First-principles data

TlSe-type InGaTe2 [I4/mcm], Na substituting for In, 1 in 8 by r2SCANh → calculated maximum bandgap in the neighbourhood of the Fermi energy 0.781 eV, calculated energy gap between occupied and unoccupied states 0.781 eV
wadsleyite (magnesium orthosilicate) by TASK → calculated maximum bandgap in the neighbourhood of the Fermi energy 7.067 eV, calculated energy gap between occupied and unoccupied states 7.067 eV; vs observed: Mg2SiO4 (forsterite, Pnma): band gap 8.4 eV (single crystal)
CaPtH4 [Immm], (100)-oriented surface, 11.6 Å film by DFT-r2SCAN → specific surface energy 0.6 J/m²
Fe2Ni3 [C2/m] by MEAM (force field) → K0 176 GPa
Ti2CuAl4 [R3m] by DFT-PBEsol (remark: without LO-TO splitting) → top zone-centre optical mode 334 cm-1
Cr3Si-type Nb3Sb by DFT-r2SCAN → cell parameter a 5.278 Å; vs observed: a = 5.263 Å (β-W)
Ag5Cu [Amm2] by DFT-PBEsol → lowest ω_opt(Γ) (< 0 if imaginary) 60.63 cm-1
MgIn5Se8 [I-4m2], neutral C interstitial, 28-atom cell, from the pure elements by r2SCAN+SOC (remark: doubtful: it includes the strain energy of another functional's geometry) → formation enthalpy 3.8 eV
Sr2RuGaN [P4/mmm], neutral Sr vacancy, 30-atom cell by TASK → near-Fermi-level density of states (DOS, window half-width ≈ 0.4 eV) 0.423 states/eV per atom
Nb2Sn [I4/mmm], neutral Sn vacancy, 27-atom cell, Nb-rich by r2SCAN+D3(BJ)-ATM+SOC (remark: doubtful: it includes the strain energy of another functional's geometry) → formation enthalpy 3.2 eV
Ti2WNi [Cmmm] by DFT-r2SCAN (remark: doubtful: the cells may be in different spin or electronic states, so their differences needn't come from the stated change) → near-Fermi-level density of states (DOS, window half-width ≈ 0.4 eV) 0.884 states/eV per atom, shear modulus (VRH average) 58.65 GPa, Young's modulus E in the Hill approximation 158.7 GPa
GeP [R-3m], sheet, 3 layers by optB86b-vdW → E_vac − E_CBM 4.9 eV
TiSe2 [C2/m], Nb substituting for Ti, 1 in 12 by GFN1-xTB (tight binding) → near-Fermi-level density of states (DOS, window half-width ≈ 0.4 eV) 1.628 states/eV per atom
Nb3Co [Pm-3n], neutral Co-on-Nb antisite defect, 32-atom cell by DFT-r2SCAN → average displacement of first-nearest-neighbor atoms away from the defect site -0.039 Å, largest host-atom relaxation distance 0.113 Å
BeZnSiGeAs4 [C2] by r2SCANh → calculated energy gap 1.5 eV
Ag2CuTaTe4 [P-42m], Cd substituting for Cu, 1 in 4 by vdW-DF3-opt2 (remark: doubtful: it includes the strain energy of another functional's geometry) → substitution energy E_sub 1.0 eV
NaHCN2 [Pbcm], neutral O interstitial, 40-atom cell, from the pure elements by DFT-r2SCAN → formation enthalpy 0.2 eV
TiMo4 [R-3m], (0001)-oriented surface, 4.5 Å film by DFT-HSE06 → calculated energy gap 0.0 eV
Ba2Sr8Mg [C2/m], (110)-oriented surface, 18.2 Å film by DFT-PBEsol → specific surface energy 0.4 J/m²
ZrGa2-type TiAl2, vanadium-on-Al substitution (site 1 of 3), 1 in 24 by DFT-PBEsol (remark: doubtful) → total spin magnetic moment of the cell 0.186 μB
AgIBr2 [C2/m], Cd-on-Ag substitution, 1 in 8 by MACE-MPA-0+D3(BJ) (machine-learned potential) → substitution energy E_sub -1.1 eV
Sc4SbTe3 [Cmmm] by BEEF-vdW → near-Fermi-level density of states (DOS, window half-width ≈ 0.4 eV) 0.732 states/eV per atom
KZnP [P63/mmc], (11-20)-oriented surface, 6.1 Å film by DFT-HSE06 → specific surface energy 0.6 J/m²
Na2GaBO4 [I-4] by DFT-PBEsol → enthalpy of formation -2.1 eV/atom